1. amorphous indium gallium zinc oxide with an atomic ratio of In:Ga:Zn = 1:4:1, O atom (bonded to 1 In, 1 Ga and 1 Zn; 3.46 Å from the defect) at an O vacancy (charge 0; the missing O was bonded to 2 Ga; nearest metals Ga at 1.7 Å, Ga at 1.7 Å, Zn at 2.7 Å, Ga at 2.9 Å and Zn at 3.1 Å): r²SCAN (remark: such values missed their lab check; a learned potential made the glass) C_Q(¹⁷O) 5.87 MHz, quadrupolar asymmetry parameter η_Q 0.40
2. melt-quenched amorphous InGaZnO4 (quench rate 270 K/ps), O atom (bonded to 3 In and 1 Zn; 3.51 Å from the defect) at an O vacancy with one H 2.3 Å away (charge -1; as H on metal; the missing O was bonded to 2 In and 2 Zn; the metals nearest to the vacant site are Zn at 1.6 Å, In at 1.8 Å, Zn at 1.9 Å, In at 2.3 Å and Ga at 3.4 Å): HSE06 on r2SCAN geometries (remark: such values missed their lab check; a learned potential made the glass; it may ionize in a larger cell; metals trap two of the electrons, and in HSE06 such forms are almost never as stable as charge +1) C_Q(¹⁷O) 3.54 MHz
3. amorphous In-Ga-Zn oxide (In:Ga:Zn = 3:1:1), O atom (bonded to 4 In at 2.08 to 2.28 Å), defect-free, quenched sample 8: r²SCAN (remark: such values missed their lab check; a learned potential made the glass) C_Q(¹⁷O) -1.17 MHz, quadrupolar asymmetry parameter η_Q 0.66
4. amorphous indium gallium zinc oxide with an atomic ratio of In:Ga:Zn = 2:3:1, O atom (bonded to 1 In and 2 Ga; 2.72 Å from the defect) at an O vacancy with one H 2.0 Å away (charge -1; as H on metal; the missing O was bonded to 1 In and 2 Ga; the metals nearest to the vacant site are In at 1.5 Å, Ga at 2.0 Å, Ga at 2.6 Å, Zn at 3.3 Å and Ga at 3.4 Å): r²SCAN (remark: such values missed their lab check; a learned potential made the glass; it may ionize in a larger cell; metals trap two of the electrons, and in HSE06 such forms are almost never as stable as charge +1) C_Q(¹⁷O) 4.72 MHz, quadrupolar asymmetry parameter η_Q 0.68
5. amorphous indium gallium zinc oxide with an atomic ratio of In:Ga:Zn = 5:1:3, O atom (bonded to 2 In and 2 Zn; 3.07 Å from the defect) at an O vacancy (charge 0; the missing O was bonded to 2 In and 2 Zn; nearest metals Zn at 1.5 Å, In at 1.9 Å, In at 2.0 Å, Zn at 2.9 Å and Zn at 3.5 Å): HSE06 on r2SCAN geometries (remark: such values missed their lab check; a learned potential made the glass; the structure isn't a minimum in HSE06) C_Q(¹⁷O) 4.62 MHz
6. amorphous Ga-Zn oxide (Ga:Zn = 1:1), O atom (bonded to 1 Ga and 3 Zn; 3.82 Å from the defect) at an O vacancy holding one H (charge -1; as H on metal; the missing O was bonded to 2 Ga and 1 Zn; nearest metals Zn at 1.7 Å, Ga at 1.7 Å, Ga at 2.1 Å, Zn at 3.4 Å and Ga at 3.5 Å): HSE06 on r2SCAN geometries (remark: such values missed their lab check; a learned potential made the glass; metals trap two of the electrons) C_Q(¹⁷O) 3.68 MHz
7. amorphous InZnO_x (In/Zn = 1/2), O atom (bonded to 1 In and 3 Zn; 4.00 Å from the defect) at an O vacancy holding two H (charge 0; as two H on metals; the missing O was bonded to 1 In and 3 Zn; nearest metals Zn at 1.9 Å, Zn at 2.0 Å, In at 2.1 Å, Zn at 2.7 Å and Zn at 2.9 Å): r²SCAN (remark: such values missed their lab check; a learned potential made the glass) C_Q(¹⁷O) -4.30 MHz, quadrupolar asymmetry parameter η_Q 0.33
8. amorphous indium gallium zinc oxide with an atomic ratio of In:Ga:Zn = 3:2:1, O atom (bonded to 2 In and 2 Zn; 3.38 Å from the defect) at interstitial H (charge -1; as H on metal; nearest metals Ga at 1.6 Å, Ga at 2.9 Å, In at 3.0 Å, Zn at 3.5 Å and Ga at 3.5 Å): r²SCAN (remark: such values missed their lab check; a learned potential made the glass; usually not the lowest form at this charge) C_Q(¹⁷O) 2.81 MHz, quadrupolar asymmetry parameter η_Q 0.45
9. amorphous indium gallium zinc oxide with an atomic ratio of In:Ga:Zn = 1:3:2, O atom (bonded to 1 Ga and 2 Zn; 3.56 Å from the defect) at interstitial H (charge -1; as a hydroxyl; nearest metals Zn at 2.4 Å, Zn at 2.4 Å, Zn at 2.4 Å, Ga at 2.6 Å and In at 2.7 Å): LAK on r2SCAN geometries (remark: such values missed their lab check; a learned potential made the glass; metals trap two of the electrons, and in HSE06 such forms are almost never as stable as charge +1; includes a lasting rearrangement of the glass) C_Q(¹⁷O) 4.49 MHz
10. amorphous indium gallium zinc oxide with an atomic ratio of In:Ga:Zn = 1:3:6, O atom (bonded to 1 Ga and 2 Zn at 1.83 to 2.02 Å), sample 6, generated by quenching, no defect introduced: HSE06 on r2SCAN geometries (remark: such values missed their lab check; a learned potential made the glass) C_Q(¹⁷O) 5.15 MHz
11. amorphous InZnO_x (In/Zn = 1/1), O atom (bonded to 2 In and 2 Zn; 3.16 Å from the defect) at an O vacancy (charge +2; the missing O was bonded to 4 In; nearest metals In at 1.7 Å, In at 2.5 Å, In at 2.7 Å, In at 2.7 Å and Zn at 3.5 Å): LAK on r2SCAN geometries (remark: such values missed their lab check; a learned potential made the glass; the structure isn't a minimum in HSE06) C_Q(¹⁷O) 2.72 MHz
12. amorphous indium gallium zinc oxide with an atomic ratio of In:Ga:Zn = 5:1:6, O atom (of a hydroxyl; neighbours In at 2.24 Å (which has 6 O), In at 2.28 Å (6 O), In at 2.34 Å (6 O); H at 0.996 Å; 1.0 Å from the defect) at interstitial H (charge +1; as a hydroxyl; nearest metals Zn at 2.4 Å, In at 2.5 Å, In at 2.6 Å, In at 2.7 Å and In at 3.0 Å): LAK on r2SCAN geometries (remark: such values missed their lab check; a learned potential made the glass; the structure isn't a minimum in HSE06) C_Q(¹⁷O) -5.11 MHz, quadrupolar asymmetry parameter η_Q 0.05
13. amorphous GaZnO_x (Ga/Zn = 2/1), O atom (bonded to 3 Ga; 2.70 Å from the defect) at interstitial H (charge -1; as H on metal; nearest metals Ga at 1.6 Å, Zn at 1.8 Å, Ga at 3.0 Å, Ga at 3.1 Å and Ga at 3.2 Å): LAK on r2SCAN geometries (remark: such values missed their lab check; a learned potential made the glass; usually not the lowest form at this charge; includes a lasting rearrangement of the glass) C_Q(¹⁷O) 6.46 MHz
14. amorphous InZnO_x (In/Zn = 2/1), O atom (bonded to 2 In and 2 Zn; 3.42 Å from the defect) at an O vacancy holding two H (charge +2; as one H on metal and a hydroxyl; the missing O was bonded to 1 In and 2 Zn; nearest metals Zn at 1.7 Å, In at 2.1 Å, Zn at 2.5 Å, In at 3.4 Å and In at 3.5 Å): LAK on r2SCAN geometries (remark: such values missed their lab check; a learned potential made the glass; the sign means little, as η is near 1) C_Q(¹⁷O) 3.16 MHz
15. amorphous InGaO_x (In/Ga = 3/1), O atom (bonded to 4 In; 3.53 Å from the defect) at an O vacancy holding two H (charge +2; as one H on metal and a hydroxyl; the missing O was bonded to 3 In and 1 Ga; nearest metals Ga at 2.0 Å, In at 2.1 Å, In at 2.2 Å, In at 2.4 Å and In at 3.6 Å): HSE06 on r2SCAN geometries (remark: such values missed their lab check; a learned potential made the glass) C_Q(¹⁷O) -1.76 MHz
16. amorphous InGaO_x (In/Ga = 2/1), O atom (bonded to 3 In; to 4 In without the defect; 3.84 Å from the defect) at an O vacancy (charge +2; the missing O was bonded to 4 In; nearest metals In at 2.2 Å, In at 2.3 Å, In at 2.3 Å, In at 2.5 Å and In at 3.6 Å): LAK on r2SCAN geometries (remark: such values missed their lab check; a learned potential made the glass) C_Q(¹⁷O) -3.93 MHz
17. amorphous indium gallium zinc oxide with an atomic ratio of In:Ga:Zn = 1:2:1, O atom (bonded to 1 In, 1 Ga and 2 Zn; 3.76 Å from the defect) at an O vacancy holding one H (charge +1; as H on metal; the missing O was bonded to 1 In and 2 Zn; nearest metals Zn at 1.9 Å, In at 1.9 Å, Zn at 1.9 Å, Ga at 3.5 Å and Ga at 3.7 Å): LAK on r2SCAN geometries (remark: such values missed their lab check; a learned potential made the glass; includes a lasting rearrangement of the glass; the sign means little, as η is near 1) C_Q(¹⁷O) -1.18 MHz
18. amorphous InGaO_x (In/Ga = 1/2), O atom (bonded to 1 In and 2 Ga; 2.85 Å from the defect) at an O vacancy (charge 0; the missing O was bonded to 2 In and 1 Ga; nearest metals In at 1.6 Å, Ga at 1.8 Å, In at 2.7 Å, Ga at 3.0 Å and Ga at 3.3 Å): HSE06 on r2SCAN geometries (remark: such values missed their lab check; a learned potential made the glass) C_Q(¹⁷O) 5.97 MHz
19. amorphous In-Ga-Zn oxide (In:Ga:Zn = 1:1:2), O atom (bonded to 1 In and 3 Zn; 3.49 Å from the defect) at interstitial H (charge +1; as a hydroxyl; nearest metals Zn at 2.3 Å, Zn at 2.4 Å, Ga at 2.8 Å, Zn at 3.1 Å and Ga at 3.2 Å): HSE06 on r2SCAN geometries (remark: such values missed their lab check; a learned potential made the glass) C_Q(¹⁷O) 2.26 MHz
20. amorphous In-Ga-Zn oxide (In:Ga:Zn = 10:1:1), O atom (bonded to 4 In; 1.88 Å from the defect) at an O vacancy with one H 3.1 Å away (charge -1; as H on metal; the missing O was bonded to 4 In; the metals nearest to the vacant site are In at 1.7 Å, In at 1.9 Å, In at 2.2 Å, In at 3.1 Å and In at 3.7 Å): LAK on r2SCAN geometries (remark: such values missed their lab check; a learned potential made the glass; it may ionize in a larger cell; metals trap two of the electrons, and in HSE06 such forms are almost never as stable as charge +1) C_Q(¹⁷O) 2.30 MHz
21. amorphous GaZnO_x (Ga/Zn = 5/1), O atom (bonded to 3 Ga at 1.78 to 2.09 Å), sample 3, generated by quenching, no defect introduced: r²SCAN (remark: such values missed their lab check; a learned potential made the glass) C_Q(¹⁷O) 5.88 MHz, quadrupolar asymmetry parameter η_Q 0.33
22. amorphous InZnO_x (In/Zn = 1/3), O atom (bonded to 2 In and 2 Zn; 3.82 Å from the defect) at an O vacancy (charge +2; the missing O was bonded to 1 In and 3 Zn; nearest metals Zn at 2.3 Å, In at 2.3 Å, Zn at 2.6 Å, Zn at 2.7 Å and Zn at 2.7 Å): r²SCAN (remark: such values missed their lab check; a learned potential made the glass; the sign means little, as η is near 1) C_Q(¹⁷O) 1.30 MHz, quadrupolar asymmetry parameter η_Q 0.92
23. am-Ga2O3, O atom (bonded to 3 Ga at 1.87 to 1.90 Å), sample 5, generated by quenching, no defect introduced: r²SCAN (remark: such values missed their lab check; a learned potential made the glass) C_Q(¹⁷O) 6.17 MHz, quadrupolar asymmetry parameter η_Q 0.40
24. amorphous In-Ga-Zn oxide (In:Ga:Zn = 4:1:1), O atom (bonded to 1 In, 1 Ga and 2 Zn; 3.08 Å from the defect) at an O vacancy with one H 3.7 Å away (charge -1; as H on metal; the missing O was bonded to 4 In; the metals nearest to the vacant site are Ga at 1.7 Å, In at 1.7 Å, In at 1.8 Å, In at 3.2 Å and Zn at 3.6 Å): HSE06 on r2SCAN geometries (remark: such values missed their lab check; a learned potential made the glass; it may ionize in a larger cell; metals trap two of the electrons, and in HSE06 such forms are almost never as stable as charge +1) C_Q(¹⁷O) 2.98 MHz